Simulation summary

When ordered Hf0.5Zr1.5O in C2/m is calculated with DFT-r2SCAN, the density of states within about 0.4 eV of the Fermi level is 0.419 states/eV per atom, the highest zone-centre vibration of the computed cell is 442.0 cm⁻¹ and the energy of mixing from Zr2O and Hf2O in the Pnnm structure is 1.377 meV/atom.
When CdZn3S3Te in Cm (+3% uniaxial strain along [100]) is calculated with mBJ, the calculated smallest direct gap is 1.454 eV.
When barium hexafluorotitanate (BaTiF6) in R-3m is calculated with DFT-r2SCAN, the volume is 14.3 Å³/atom.
We ran DFT-PBEsol on AgAlSe2 in P3m1 (-0.75% uniaxial strain along [1-100]) and found that its lowest optical phonon at the zone centre (negative if imaginary) is 51.89 cm⁻¹.
When Sr4NiPtCu2P4 in Imm2 is calculated with DFT-r2SCAN, the density is 5.695 g/cm³, the mean distance to the nearest neighbour is 2.585 Å, the lattice constant a is 4.034 Å, the lattice constant b is 17.68 Å, the lattice constant c is 6.990 Å and the mean distance from Ni to its 3 nearest neighbours is 2.248 Å.
When KBa2SbO in P4/mmm is calculated with PBEsol0, the calculated band gap is 1.47 eV.
We ran SevenNet-0 (machine-learned potential) on Ni3CuAl4 in P4/mmm and found that its elastic constant C44 is 38.18 GPa, its Poisson's ratio (Hill average) is 0.392, its longitudinal speed of sound in a polycrystal is 5.632 km/s, its transverse speed of sound in a polycrystal is 2.378 km/s and its elastic Debye temperature is 345.7 K.
When AuF2 in Cmce (-2% uniaxial strain along [001]) is calculated with r2SCAN+D3(BJ), the lattice constant a is 6.000 Å, the lattice constant b is 5.931 Å, the lattice constant c is 5.097 Å, the density is 8.604 g/cm³, the mean distance to the nearest neighbour is 2.088 Å and the shortest distance from F to its first shell of neighbours is 2.088 Å.
When ordered Mg0.25Zn0.25Cd0.5Te in Pm is calculated with LDA+U, the mean electron mass is 0.09 m_e.
We ran DFT-r2SCAN on ScAg2Ga in P4/mmm (in the unit cell of ScPd2Ga) and found that its calculated band gap is 0.00 eV.
We ran r2SCAN+SOC on Sr3Hg2Mg2P4 in P-3m1 and found that its energy of formation is -0.89 eV/atom.
When La3Ni2Au in P4/mmm (in the unit cell of Y3Ni2Au) is calculated with MACE-MPA-0 (machine-learned potential), the lowest optical phonon at the zone centre (negative if imaginary) is 27.21 cm⁻¹.
When Ba2O2Te in C2/m is calculated with MS-PBEl, the mean electron mass is 0.46 m_e.
When Sr2PtSe in P4/mmm is calculated with DFT-HSE06, the calculated band gap is 1.77 eV.
We ran DFT-HSE06 on SnCd4Se4Te in R3m and found that its calculated band gap is 0.00 eV.
When Cd3SSeTe in Imm2 is calculated with PET-OMat-S (machine-learned potential), the energy of formation is -0.56 eV/atom.
When CaYB4 in P6/mmm is calculated with revTPSS, the volume is 12.1 Å³/atom.
We ran PET-MAD-S 1.6+D3(BJ) (machine-learned potential) on scandium phosphate (ScPO4) in P21/c and found that its bulk modulus is 218 GPa.
We ran MACE-MPA-0 (machine-learned potential) on Sc6CuAuIn4 in I4/mmm (+3% biaxial strain in the (001) plane, other dimensions held) and found that its energy relative to the unstrained cell is 14.48 meV/atom and its mean in-plane stress, positive in tension is 3.419 GPa.
When Ca4PCl5 in C2/m (under uniaxial strain of +1% in the [100] direction) is calculated with DFT-r2SCAN, the static permittivity is 7.1.
When IrRuPt2O8 in Immm is calculated with LDA+SOC (remark: doubtful: it includes the strain energy of another functional's geometry), the energy of mixing from RuPtO4 and IrPtO4 in the Cmmm structure is 1.373 meV/atom.
We ran DFT-r2SCAN on BeAg2GeTe3Se in P1 and found that its volume is 27.2 Å³/atom.
When CaIn2SiGe in C2/m is calculated with DFT-r2SCAN, the density of states within about 0.4 eV of the Fermi level is 0.124 states/eV per atom, the highest zone-centre vibration of the computed cell is 292.2 cm⁻¹ and the energy of mixing from CaIn2Ge2 and CaIn2Si2 in the P-3m1 structure is 0.549 meV/atom.
When MnCu2Ga in P4/mmm is calculated with DFT-HSE06 (remark: not the ground state; doubtful: it relaxed to a cell whose proportions differ from the given one's by over 8%), the net moment is 1.05 μB/atom.
When TaTiGe2Si2 in C2 is calculated with PET-OMAD-S (machine-learned potential) (remark: without LO-TO splitting), the top optical phonon is 367 cm-1.
When ordered Cs0.5Na0.5InSi in P4mm is calculated with GAM, the density of states within about 0.2 eV of the Fermi level is 0.161 states/eV per atom.
When ordered Mg0.25Hg0.75S0.5Te0.5 in R3m (biaxially strained by -2% in the (0001) plane) is calculated with DFT-r2SCAN, the volume is 29.5 Å³/atom.
We ran DFT-r2SCAN on SrAgIn2Ge in I4mm and found that its lowest optical phonon at the zone centre (negative if imaginary) is 63.92 cm⁻¹.
When AlSe in Fm-3m is calculated with MACE-MPA-0 (machine-learned potential), the volume is 20.3 Å³/atom.
We ran DFT-HSE06 on YCuTl5 in P4/mmm and found that its volume is 25.5 Å³/atom.
We ran DFT-HSE06 on MgZn3Se4 in Pm (remark: doubtful: it includes the strain energy of another functional's geometry) and found that its energy of formation is -0.99 eV/atom.
We ran TM on CoPd7 in Fm-3m (remark: doubtful) and found that its density of states within about 0.2 eV of the Fermi level is 1.599 states/eV per atom.